AlCo2(102) slab in P4/mmm
functional: r2SCAN
workfunction: 4.51 eV